Compound; Symmetry; System; Functional; WGP ER (λ = 329 nm) [dB]; 329 nm transmittance as a wire-grid polarizer [%]
Sc2IrO6; P321; gap: HSE06, wavelength: 329, period: 90, width: 27, height: 135; Meep, on r2SCAN with the gap of HSE06; 15.2; 70